First-principles data

amorphous In-Ga-Zn oxide (In:Ga:Zn = 10:1:1), In atom (bonded to 6 O; 3.82 Å from the defect) at interstitial H (charge -1; as a hydroxyl; nearest metals Zn at 2.5 Å, In at 2.6 Å, In at 2.7 Å, In at 3.4 Å and In at 3.6 Å) by LAK on r2SCAN geometries (remark: such values missed their lab check, which had only other elements; a learned potential made the glass; it may ionize in a larger cell; metals trap two of the electrons, and in HSE06 such forms are almost never as stable as charge +1; includes a lasting rearrangement of the glass) → ¹¹⁵In nuclear quadrupole coupling constant (C_Q) 202 MHz
Rh atom occupying an Ta site in amorphous Ta50N32O18, site-averaged by RPBE on r2SCAN geometries (remark: not checked against measurements; a learned potential made the glass; some hops end in hardly any well; some hops differ from the host atom's; sites were chosen for an easy hop of the host's atom) → ΔQ relative to Ta self-diffusion (ΔE_m − E_b, vacancy mechanism, E_b > 0 for attraction) 0.32 eV
oxygen vacancy near the a-HfO2/a-InGaZnO4 interface, 0.7 Å into the amorphous HfO2 from interface 2, total charge 0, reaction: the O vacancy + H2 → 2 H on its cations by DFT-r2SCAN (remark: one path at one site in one model; a lower spin state wasn't relaxed; not checked against measurements) → E_a,rev 0.97 eV
Hf-doped rutile TiO2 (1 Hf replacing Ti in 8 formula units), (110) epi layer, fully strained to RuO2, sp. gr. Cm, ideal rutile cell setting, a ≤ b by r2SCAN+rVV10 (remark: this method missed its lab check; functionals disagree on how polar it is; for one orientation of the dopants; the cell is polar, so this may be a frozen ferroelectric's response; its symmetry isn't settled; r2SCAN+rVV10 missed a lab check of how strain shifts anatase's soft mode; undoped rutile TiO2 comes out much too soft) → soft-mode frequency (E ∥ a) 11 cm⁻¹, soft TO mode frequency for E ∥ b 11 cm⁻¹, frequency of the c-polarised soft phonon 102 cm⁻¹, soft-mode fraction of the ionic dielectric constant along a 0.74, b-axis soft-mode contribution normalized to the b-axis ionic dielectric constant 0.74, fraction of the c-axis ionic permittivity due to the soft mode 0.74
Pt2Si (I4/mmm), in tension along [110], other stresses relaxed by DFT-r2SCAN (remark: past the peak, where the crystal may have given way) → true stress σ at a tensile strain of 2.5% 5.55 GPa
monoclinic zirconia, fluorine–hydrogen defect pair (F_i–H_i), charge -1, spin 1/2, about C1 symmetry, nucleus: Zr with 7 O at 2.06 to 2.23 Å, 3.42 Å from the atom with the most spin by PBEsol on HSE06 geometries (remark: not checked against measurements; this charge is never the stable one) → ⁹¹Zr quadrupole coupling constant C_Q -25.8 MHz
a-InGaZnO4 (low density, 5.24 g/cc), H atom (nearest O at 0.967 and 2.61 Å; its O has Zn at 1.95 Å (which has 3 O), Zn at 2.07 Å (4 O), In at 2.58 Å (5 O)) at an O vacancy holding two H (charge +1; as one H on metal and a hydroxyl; the missing O was bonded to 1 In, 1 Ga and 1 Zn; nearest metals Ga at 1.7 Å, Zn at 2.0 Å, Zn at 2.9 Å, In at 3.0 Å and In at 3.6 Å) by DFT-r2SCAN (remark: not checked against measurements; a learned potential made the glass) → isotropic part of the ¹H hyperfine tensor 0.0 MHz, principal value of A(¹H) with the smallest magnitude 0.2 MHz, A_mid(¹H) (hyperfine principal value of intermediate magnitude) 0.7 MHz, largest-magnitude principal value of the ¹H hyperfine tensor -0.9 MHz
the 180° domain wall on (010) in polar orthorhombic (Pca21) Hf0.857La0.071Ta0.071O2, with the tetragonal pattern reversed and the polar layers in register, which is locally Pbca, one random arrangement of 168 sites by PBEsol on r2SCAN+rVV10 geometries (remark: not checked against measurements) → domain wall energy -44 mJ/m², mean barrier for the wall to move one step, held flat (with oxygen crossing the cation plane) 278 mJ/m²
Mo adatom on freestanding pristine 1H-MoS2 monolayer, biaxially stretched by 2% by RPBE on r2SCAN+rVV10 geometries (remark: the same calculation in r2SCAN+rVV10 missed its lab check) → E_b at the lowest-energy site, relative to the free atom (positive = bound) 1.98 eV, E_TS (through-sheet penetration, free atom = 0) 0.29 eV
tetragonal (P4mm) KNbO3(001) sandwiched between short-circuited Au(001) electrodes, 17 cation planes thick, ending in KO, fcc Au strained to fit the film, abrupt single-domain model, planes counted from the interface that the polarization points away from by r2SCAN+rVV10 (remark: not checked against measurements) → DOS at the Fermi level in cation layer 1 0.010 per eV per cation, DOS at the Fermi level in cation layer 2 0.0096 per eV per cation, DOS at the Fermi level in cation layer 3 0.00034 per eV per cation, DOS at the Fermi level in cation layer 4 0.0014 per eV per cation, DOS at the Fermi level in cation layer 5 5.6e-05 per eV per cation, DOS at the Fermi level in cation layer 6 0.00021 per eV per cation
AlEt2Cl adsorbed on bare Cu(111), intact molecule, surface coverage 1.14 nm^-2 by r2SCAN+rVV10 → deformation energy of the surface 0.04 eV, adsorbate strain energy (distortion/interaction analysis) 0.77 eV, adsorbate-slab interaction energy, excluding deformation energies -2.36 eV, nonlocal correlation contribution to the adsorption energy (dispersion) -0.63 eV
gaseous Sb(SiH3)3, name: tris(silyl)antimony by ωB97M-V//ωB97X-D3(BJ) → antimony 5p content of the orbital vacated by vertical electron removal 63 %, antimony 5s content of the orbital vacated by vertical electron removal 12 %, hydrogen 1s content of the orbital vacated by vertical electron removal 12 %, silicon 3p content of the orbital vacated by vertical electron removal 11 %, hole-orbital RMS radius (vertical ionisation) 2.0 Å